DFT results

InGaZnO4 (amorphous, quench rate = 270 K/ps), In atom (neighbours O at 2.07, 2.11, 2.22 and 2.36 Å; nearest metal Zn at 2.91 Å; 1.77 Å from the defect) with the most spin in its sphere at an O vacancy (charge +1; the missing O was bonded to 1 In and 3 Zn; nearest metals In at 1.8 Å, Zn at 2.2 Å, Zn at 2.4 Å, Zn at 2.5 Å and Ga at 3.5 Å) by HSE06 on r²SCAN geometries (remark: not checked against measurements; a learned potential made the glass; it may ionize in a larger cell; this method's Ga and In couplings were 30 to 70% too small in two measured radicals; the isotropic part lacks core polarization; this form is never the stable one in HSE06) → isotropic ¹¹⁵In hyperfine coupling 3631 MHz, principal ¹¹⁵In hyperfine value (smallest in size) 3547 MHz, principal ¹¹⁵In hyperfine value (middle in size) 3554 MHz, principal ¹¹⁵In hyperfine value (largest in size) 3793 MHz
amorphous In-Ga-Zn oxide (In:Ga:Zn = 10:1:1), In atom (neighbours O at 2.04, 2.05 and 2.09 Å; nearest metal Ga at 3.31 Å; 1.66 Å from the defect) with the most spin in its sphere at an O vacancy (charge +1; the missing O was bonded to 3 In; nearest metals In at 1.7 Å, In at 2.2 Å, In at 2.3 Å, In at 3.2 Å and In at 3.6 Å) by LAK on r²SCAN geometries (remark: not checked against measurements; a learned potential made the glass; the isotropic part lacks core polarization; this form is never the stable one in HSE06) → isotropic ¹¹⁵In hyperfine coupling 3546 MHz, principal ¹¹⁵In hyperfine value (smallest in size) 3439 MHz, principal ¹¹⁵In hyperfine value (middle in size) 3441 MHz, principal ¹¹⁵In hyperfine value (largest in size) 3759 MHz
non-crystalline In-Ga oxide of metal composition In:Ga = 1:5, In atom (neighbours O at 2.09, 2.10, 2.11, 2.18 and 2.24 Å; nearest metal Ga at 3.19 Å; 4.28 Å from the defect) at an O vacancy (charge +1; the missing O was bonded to 1 In and 3 Ga; nearest metals Ga at 1.9 Å, Ga at 2.2 Å, Ga at 2.3 Å, In at 2.5 Å and Ga at 3.4 Å) by HSE06 on r²SCAN geometries (remark: not checked against measurements; a learned potential made the glass; this method's Ga and In couplings were 30 to 70% too small in two measured radicals; the isotropic part lacks core polarization; this form is never the stable one in HSE06) → isotropic ¹¹⁵In hyperfine coupling 105 MHz, principal ¹¹⁵In hyperfine value (smallest in size) 103 MHz, principal ¹¹⁵In hyperfine value (middle in size) 103 MHz, principal ¹¹⁵In hyperfine value (largest in size) 109 MHz
amorphous In-Ga oxide (In:Ga = 1:2), In atom (neighbours O at 2.14, 2.17, 2.18, 2.19, 2.24 and 2.32 Å; nearest metal Ga at 3.10 Å; 4.77 Å from the defect) at an O vacancy holding one H (charge 0; as H on metal; the missing O was bonded to 2 In and 1 Ga; nearest metals Ga at 1.6 Å, In at 2.2 Å, In at 2.7 Å, Ga at 3.1 Å and Ga at 3.4 Å) by LAK on r²SCAN geometries (remark: not checked against measurements; a learned potential made the glass; the isotropic part lacks core polarization; this form is never the stable one in HSE06) → isotropic ¹¹⁵In hyperfine coupling 91.0 MHz, principal ¹¹⁵In hyperfine value (smallest in size) 88.0 MHz, principal ¹¹⁵In hyperfine value (middle in size) 88.0 MHz, principal ¹¹⁵In hyperfine value (largest in size) 97.0 MHz
non-crystalline In-Ga oxide of metal composition In:Ga = 1:1, In atom (neighbours O at 2.05, 2.05, 2.08 and 2.25 Å; nearest metal Ga at 3.03 Å; 1.97 Å from the defect) with the most spin in its sphere at an O vacancy (charge +1; the missing O was bonded to 3 In; nearest metals In at 2.0 Å, In at 2.0 Å, In at 2.4 Å, Ga at 3.2 Å and In at 3.5 Å) by HSE06 on r²SCAN geometries (remark: not checked against measurements; a learned potential made the glass; this method's Ga and In couplings were 30 to 70% too small in two measured radicals; the isotropic part lacks core polarization; this form is never the stable one in HSE06) → isotropic ¹¹⁵In hyperfine coupling 2042 MHz, principal ¹¹⁵In hyperfine value (smallest in size) 1980 MHz, principal ¹¹⁵In hyperfine value (middle in size) 1985 MHz, principal ¹¹⁵In hyperfine value (largest in size) 2159 MHz
non-crystalline In-Zn oxide of metal composition In:Zn = 1:3, In atom (neighbours O at 2.07, 2.11, 2.11, 2.14 and 2.44 Å; nearest metal Zn at 2.93 Å; 4.7 Å from the defect) at an O vacancy (charge +1; the missing O was bonded to 2 In and 1 Zn; nearest metals Zn at 1.8 Å, In at 2.2 Å, In at 2.3 Å, Zn at 3.2 Å and Zn at 3.3 Å) by LAK on r²SCAN geometries (remark: not checked against measurements; a learned potential made the glass; it may ionize in a larger cell; the isotropic part lacks core polarization; this form is never the stable one in HSE06) → isotropic ¹¹⁵In hyperfine coupling 173 MHz, principal ¹¹⁵In hyperfine value (smallest in size) 169 MHz, principal ¹¹⁵In hyperfine value (middle in size) 169 MHz, principal ¹¹⁵In hyperfine value (largest in size) 181 MHz
amorphous multicomponent oxide with In, Ga and Zn cations in a mole ratio of 3:1:1, In atom (neighbours O at 2.10, 2.13, 2.18, 2.18 and 2.21 Å; nearest metal Ga at 3.00 Å; 2.24 Å from the defect) at an O vacancy (charge +1; the missing O was bonded to 4 In; nearest metals In at 2.1 Å, In at 2.2 Å, In at 2.6 Å, In at 2.6 Å and In at 3.7 Å) by HSE06 on r²SCAN geometries (remark: not checked against measurements; a learned potential made the glass; it may ionize in a larger cell; this method's Ga and In couplings were 30 to 70% too small in two measured radicals; the isotropic part lacks core polarization; this form is never the stable one in HSE06) → isotropic ¹¹⁵In hyperfine coupling 894 MHz, principal ¹¹⁵In hyperfine value (smallest in size) 867 MHz, principal ¹¹⁵In hyperfine value (middle in size) 868 MHz, principal ¹¹⁵In hyperfine value (largest in size) 947 MHz
non-crystalline In-Zn oxide of metal composition In:Zn = 5:1, In atom (neighbours O at 2.09, 2.13, 2.14, 2.20, 2.26 and 2.47 Å; nearest metal In at 3.01 Å; 3.71 Å from the defect) at interstitial H (charge 0; as H on metal; nearest metals In at 2.0 Å, In at 2.1 Å, Zn at 3.1 Å, In at 3.2 Å and In at 3.5 Å) by HSE06 on r²SCAN geometries (remark: a learned potential made the glass; the structure isn't a minimum in HSE06; this method's Ga and In couplings were 30 to 70% too small in two measured radicals; the isotropic part lacks core polarization; this form is never the stable one in HSE06) → isotropic ¹¹⁵In hyperfine coupling -75.2 MHz, principal ¹¹⁵In hyperfine value (smallest in size) -72.7 MHz, principal ¹¹⁵In hyperfine value (middle in size) -76.1 MHz, principal ¹¹⁵In hyperfine value (largest in size) -76.8 MHz
amorphous multicomponent oxide with In, Ga and Zn cations in a mole ratio of 1:4:1, In atom (neighbours O at 2.09, 2.11, 2.13, 2.17 and 2.22 Å; nearest metal Ga at 3.08 Å; 2.53 Å from the defect) at an O vacancy (charge +1; the missing O was bonded to 1 In and 3 Ga; nearest metals Ga at 1.8 Å, Ga at 2.1 Å, Ga at 2.5 Å, In at 2.5 Å and Ga at 3.2 Å) by HSE06 on r²SCAN geometries (remark: not checked against measurements; a learned potential made the glass; this method's Ga and In couplings were 30 to 70% too small in two measured radicals; the isotropic part lacks core polarization; this form is never the stable one in HSE06) → isotropic ¹¹⁵In hyperfine coupling 21.9 MHz, principal ¹¹⁵In hyperfine value (smallest in size) 20.9 MHz, principal ¹¹⁵In hyperfine value (middle in size) 21.6 MHz, principal ¹¹⁵In hyperfine value (largest in size) 23.3 MHz
amorphous In-Ga-Zn oxide (In:Ga:Zn = 2:3:1), In atom (neighbours O at 2.06, 2.17, 2.18, 2.27, 2.30 and 2.45 Å; nearest metal Zn at 2.99 Å; 5.89 Å from the defect) at an O vacancy (charge +1; the missing O was bonded to 2 In and 1 Ga; nearest metals In at 2.3 Å, In at 2.4 Å, Ga at 2.9 Å, In at 3.0 Å and Zn at 3.4 Å) by r2SCAN (remark: not checked against measurements; a learned potential made the glass; it may ionize in a larger cell; this method's Ga and In couplings were 30 to 70% too small in two measured radicals; the isotropic part lacks core polarization; this form is never the stable one in HSE06) → isotropic ¹¹⁵In hyperfine coupling 170 MHz, principal ¹¹⁵In hyperfine value (smallest in size) 169 MHz, principal ¹¹⁵In hyperfine value (middle in size) 169 MHz, principal ¹¹⁵In hyperfine value (largest in size) 172 MHz
non-crystalline In-Ga oxide of metal composition In:Ga = 2:1, In atom (neighbours O at 2.13, 2.14, 2.16, 2.19 and 2.23 Å; nearest metal Ga at 3.02 Å; 4.88 Å from the defect) at an O vacancy holding one H (charge 0; as H on metal; the missing O was bonded to 2 In and 2 Ga; nearest metals Ga at 1.9 Å, Ga at 2.1 Å, In at 2.2 Å, In at 2.6 Å and Ga at 3.4 Å) by LAK on r²SCAN geometries (remark: not checked against measurements; a learned potential made the glass; it may ionize in a larger cell; the isotropic part lacks core polarization; this form is never the stable one in HSE06) → isotropic ¹¹⁵In hyperfine coupling 139 MHz, principal ¹¹⁵In hyperfine value (smallest in size) 136 MHz, principal ¹¹⁵In hyperfine value (middle in size) 136 MHz, principal ¹¹⁵In hyperfine value (largest in size) 145 MHz